First-principles data

[scalar-relativistic r²SCAN] Lu–Re pair (neutral atoms, isolated), lowest electronic state found, unrestricted calculation (remark: spin-contaminated, so the true ground state's may differ): 2M_S at R = 0.5 Å = 0.00, 2M_S at R = 2 Å = 2
[scalar-relativistic r²SCAN] Os–Ir pair (neutral atoms, isolated), lowest electronic state found, unrestricted calculation: 2M_S at R = 1.6 Å = 1, 2M_S at R = 1.8 Å = 3, 2M_S at R = 2 Å = 5
[scalar-relativistic LDA] an isolated pair of neutral Lu atoms, lowest electronic state found, spin-unrestricted (remark: unlike r2SCAN's): 2M_S at R = 1.2 Å = 0.00, 2M_S at R = 1.8 Å = 0.00, 2M_S at R = 2.2 Å = 2